DFT results

PET-OMAD-S (machine-learned potential) predicts that ilmenite LiNbO3 has a single-crystal elastic constant C44 of 20.99 GPa, a Poisson's ratio from the Hill-averaged bulk and shear moduli of 0.309, a polycrystalline longitudinal sound velocity of 5.474 km s⁻¹, an aggregate shear-wave velocity VS of 2.876 km s⁻¹ and an elastic Debye temperature θD of 430.3 K. When LiNbO3 (R3c) is measured, the Poisson's ratio is 0.25, the longitudinal speed of sound is 6.57 km/s (acoustic velocity for backward Brillouin scattering), the transverse speed of sound is 3600 m/s, or 3.6 km/s (single crystal, quasi-shear wave, about 5 deg from Z axis in Y-Z plane) and the Debye temperature is 571 K (from elastic constants, niobium-rich crystal).